DFT results

rev-vdW-DF2 predicts that Ni(CO)₄ on Si-terminated NiSi₂(111) with 5.2 preadsorbed CH₃ per nm² (lateral cell area: 1.15 nm²) has a Ni–C bond length in the adsorbate of 1.81 Å and a C–O bond length in the adsorbate of 1.15 Å.